DFT results

Q: What does HSE06+D3(BJ)//r2SCAN+rVV10 give for a 6-atom Cu cluster on α-cristobalite SiO2(101) with 4.9 single silanols per nm² (lowest form found, unreacted with the surface) (remark: the same calculation in r2SCAN+rVV10 missed its lab check; the intact adatom is only metastable)?
A: The binding energy per atom against isolated adatoms (positive if bound) is 1.51 eV.

Q: What does RPBE give for Re_4 cluster adsorbed on Ta(110) (lowest-energy structure found, unreacted with the surface) (remark: the same calculation in r2SCAN+rVV10 missed its lab check)?
A: The binding energy per atom against isolated adatoms (positive if bound) is 0.07 eV, the energy to detach one atom as an isolated adatom is 0.20 eV, the energy per atom relative to the bulk metal is 0.67 eV, the binding energy per atom against free atoms (positive if bound) is 6.38 eV and the energy to split into adsorbed clusters of 2 and 2 atoms is 0.62 eV.

Task: estimate the RPBE result for a 6-atom Re cluster on Ir(111) (lowest form found, unreacted with the surface) (remark: the same calculation in r2SCAN+rVV10 missed its lab check).
Answer: binding energy per atom against isolated adatoms (positive if bound) 0.95 eV, energy to detach one atom as an isolated adatom 1.38 eV, energy per atom relative to the bulk metal 1.21 eV, binding energy per atom against free atoms (positive if bound) 5.84 eV, energy to split into adsorbed clusters of 4 and 2 atoms 2.16 eV and energy to split into adsorbed clusters of 3 and 3 atoms 1.70 eV

Q: What does HSE06+D3(BJ)//r2SCAN+rVV10 give for a 4-atom Mn cluster on bare MgO(100) (lowest form found, unreacted with the surface) (remark: the same calculation in r2SCAN+rVV10 missed its lab check)?
A: The binding energy per atom against isolated adatoms (positive if bound) is 0.52 eV, the binding energy per atom against free atoms (positive if bound) is 1.41 eV and the energy to split into adsorbed clusters of 2 and 2 atoms is 1.52 eV.

Task: estimate the RPBE result for a 4-atom Bi cluster on bare TaC(100) (lowest form found, unreacted with the surface) (remark: the same calculation in r2SCAN+rVV10 missed its lab check).
Answer: binding energy per atom against isolated adatoms (positive if bound) -0.11 eV, energy to detach one atom as an isolated adatom -0.16 eV, binding energy per atom against free atoms (positive if bound) 2.16 eV and energy to split into adsorbed clusters of 2 and 2 atoms 0.16 eV

Task: estimate the HSE06+D3(BJ)//r2SCAN+rVV10 result for the clean GaN(101̄0) surface with an adsorbed W_6 cluster (lowest-energy structure found, unreacted with the surface) (remark: the same calculation in r2SCAN+rVV10 missed its lab check; the intact adatom is only metastable; a larger cell may hold a lower, longer shape; the flat form isn't level).
Answer: binding energy per atom against isolated adatoms (positive if bound) 1.70 eV

Task: estimate the RPBE result for the clean IrO₂(110) surface with an adsorbed Co_6 cluster (lowest-energy structure found, unreacted with the surface) (remark: the same calculation in r2SCAN+rVV10 missed its lab check; may include a change of the surface itself; the thin slab distorts).
Answer: binding energy per atom against isolated adatoms (positive if bound) 0.46 eV, energy to detach one atom as an isolated adatom 0.07 eV, energy per atom relative to the bulk metal 0.78 eV, binding energy per atom against free atoms (positive if bound) 3.57 eV and energy to split into adsorbed clusters of 4 and 2 atoms 0.26 eV

Q: What does RPBE give for a 4-atom Zn cluster on Ti(0001) (lowest form found, unreacted with the surface) (remark: the same calculation in r2SCAN+rVV10 missed its lab check; a larger cell may hold a lower, longer shape; the slab's magnetism may be an artefact)?
A: The binding energy per atom against isolated adatoms (positive if bound) is 0.04 eV, the energy to detach one atom as an isolated adatom is 0.02 eV, the energy per atom relative to the bulk metal is -0.49 eV, the binding energy per atom against free atoms (positive if bound) is 1.23 eV and the energy to split into adsorbed clusters of 2 and 2 atoms is 0.07 eV.

Task: estimate the r2SCAN+rVV10 result for a 5-atom Re cluster on bare β-Si₃N₄(0001) (lowest-energy structure found, unreacted with the surface) (remark: this method missed its lab check; the surface is metastable, as it has a lower form; the flat form isn't level).
Answer: binding energy per atom against isolated adatoms (positive if bound) 0.40 eV, energy to detach one atom as an isolated adatom -0.35 eV, energy per atom relative to the bulk metal 1.81 eV and binding energy per atom against free atoms (positive if bound) 6.15 eV

Q: What does RPBE give for Fe_3 cluster adsorbed on Cu(111) (lowest-energy structure found, unreacted with the surface) (remark: the same calculation in r2SCAN+rVV10 missed its lab check)?
A: The binding energy per atom against isolated adatoms (positive if bound) is 0.62 eV, the energy to detach one atom as an isolated adatom is 1.23 eV, the energy per atom relative to the bulk metal is 1.29 eV and the binding energy per atom against free atoms (positive if bound) is 2.98 eV.

Q: What does RPBE give for a 4-atom Pd nanocluster on W(110) with O occupying threefold hollows in a (2×1) superstructure at 50% of a monolayer (lowest-energy structure found, unreacted with the surface) (remark: the same calculation in r2SCAN+rVV10 missed its lab check; a larger cell may hold a lower, longer shape; rests on an intact structure that is metastable against reacting with the surface)?
A: The binding energy per atom against isolated adatoms (positive if bound) is -0.35 eV, the energy to detach one atom as an isolated adatom is -1.66 eV, the binding energy per atom against free atoms (positive if bound) is 2.72 eV and the energy to split into adsorbed clusters of 2 and 2 atoms is -1.57 eV.

Task: estimate the rev-vdW-DF2 result for an adsorbed In4 cluster on fully H-capped 4H-SiC(0001) (one Si–H bond per top-layer Si) (lowest-energy structure found, unreacted with the surface) (remark: the same calculation in r2SCAN+rVV10 missed its lab check; a larger cell may hold a lower, longer shape).
Answer: binding energy per atom against isolated adatoms (positive if bound) 1.00 eV, energy to detach one atom as an isolated adatom 1.88 eV, binding energy per atom against free atoms (positive if bound) 1.41 eV and energy to split into adsorbed clusters of 2 and 2 atoms 1.95 eV

Q: What does rev-vdW-DF2 give for a cluster of 4 W atoms on the clean rutile TiO₂(110) surface (lowest-energy structure found, unreacted with the surface) (remark: the same calculation in r2SCAN+rVV10 missed its lab check; rests on an intact structure that is metastable against reacting with the surface; depends on the slab's thickness)?
A: The binding energy per atom against isolated adatoms (positive if bound) is 1.58 eV, the energy to detach one atom as an isolated adatom is 2.61 eV and the energy to split into adsorbed clusters of 2 and 2 atoms is 3.16 eV.

Task: estimate the PBEsol result for Re_3 on single-layer MoTe₂ (lowest-energy structure found, unreacted with the surface) (remark: the same calculation in r2SCAN+rVV10 missed its lab check; an atom lies within the surface; includes the cost of raising sunken adatoms to the surface; rests on an intact structure that is metastable against reacting with the surface; a cluster changed between flat and heaped in this method; the flat form isn't level).
Answer: binding energy per atom against isolated adatoms (positive if bound) -0.83 eV and energy to detach one atom as an isolated adatom 0.82 eV

Task: estimate the r2SCAN+rVV10 result for Mg_3 on H-terminated Si(100)-(2×1), one H per dimer atom (lowest-energy structure found, unreacted with the surface) (remark: this method missed its lab check; the intact adatom is only metastable).
Answer: binding energy per atom against isolated adatoms (positive if bound) 0.25 eV and energy to detach one atom as an isolated adatom 0.40 eV

Q: What does r2SCAN+rVV10 give for Rh_2 supported on adsorbate-free hexagonal-phase La₂O₃(0001) (lowest-energy structure found, unreacted with the surface) (remark: this method missed its lab check)?
A: The binding energy per atom against isolated adatoms (positive if bound) is 0.47 eV, the energy to detach one atom as an isolated adatom is 0.93 eV, the energy per atom relative to the bulk metal is 2.91 eV and the binding energy per atom against free atoms (positive if bound) is 2.88 eV.

Task: estimate the RPBE result for a 3-atom Mn cluster on Ag(111) (lowest form found, unreacted with the surface) (remark: the same calculation in r2SCAN+rVV10 missed its lab check).
Answer: binding energy per atom against isolated adatoms (positive if bound) 0.39 eV, energy to detach one atom as an isolated adatom 0.84 eV and binding energy per atom against free atoms (positive if bound) 1.80 eV

Q: What does PBEsol give for Ti_4 cluster adsorbed on Rh(111) (lowest-energy structure found, unreacted with the surface) (remark: the same calculation in r2SCAN+rVV10 missed its lab check)?
A: The binding energy per atom against isolated adatoms (positive if bound) is -0.30 eV, the energy to detach one atom as an isolated adatom is -0.49 eV, the energy per atom relative to the bulk metal is -0.97 eV and the binding energy per atom against free atoms (positive if bound) is 6.79 eV.

Q: What does RPBE give for the clean RuAl(110) surface with an adsorbed Ti_2 cluster (lowest-energy structure found, unreacted with the surface) (remark: the same calculation in r2SCAN+rVV10 missed its lab check)?
A: The binding energy per atom against isolated adatoms (positive if bound) is -0.11 eV, the energy to detach one atom as an isolated adatom is -0.22 eV, the energy per atom relative to the bulk metal is -0.44 eV and the binding energy per atom against free atoms (positive if bound) is 5.26 eV.

Task: estimate the rev-vdW-DF2 result for a 3-atom Ni cluster on hydroxylated monoclinic HfO2(-111), with 2.3 terminal OH and 2.3 bridging OH per nm² (lowest form found, unreacted with the surface) (remark: the same calculation in r2SCAN+rVV10 missed its lab check; rests on an intact structure that is metastable against reacting with the surface).
Answer: binding energy per atom against isolated adatoms (positive if bound) 0.02 eV, energy to detach one atom as an isolated adatom 0.56 eV and energy per atom relative to the bulk metal 1.87 eV

Task: estimate the rev-vdW-DF2 result for Cu_5 on bare Ge(100)-p(2×2) with tilted (buckled) dimers (lowest-energy structure found, unreacted with the surface) (remark: the same calculation in r2SCAN+rVV10 missed its lab check; an atom lies within the surface; may include a change of the surface itself; includes the cost of raising sunken adatoms to the surface; rests on an intact structure that is metastable against reacting with the surface).
Answer: binding energy per atom against isolated adatoms (positive if bound) -0.09 eV

Q: What does r2SCAN+rVV10 give for Sn_4 cluster on the bare TiSi₂(001) surface of the C54 phase (lowest-energy structure found, unreacted with the surface) (remark: this method missed its lab check; the thin slab distorts; the surface is metastable, as it has a lower form)?
A: The binding energy per atom against isolated adatoms (positive if bound) is -0.13 eV, the binding energy per atom against free atoms (positive if bound) is 3.98 eV and the energy to split into adsorbed clusters of 2 and 2 atoms is -0.22 eV.

Q: What does PBEsol give for a 5-atom Ni cluster on bare RuO2(110) (lowest form found, unreacted with the surface) (remark: the same calculation in r2SCAN+rVV10 missed its lab check; includes a change of the slab's own moment; the slab's magnetism may be an artefact)?
A: The binding energy per atom against isolated adatoms (positive if bound) is 0.78 eV.

Q: What does PBEsol give for Ru_2 on NH-terminated TiN(111), NH filling every site of the next N layer (lowest-energy structure found, unreacted with the surface) (remark: the same calculation in r2SCAN+rVV10 missed its lab check; the intact adatom is only metastable; rests on an intact structure that is metastable against reacting with the surface; an idealized termination)?
A: The binding energy per atom against isolated adatoms (positive if bound) is -0.56 eV and the energy to detach one atom as an isolated adatom is -1.11 eV.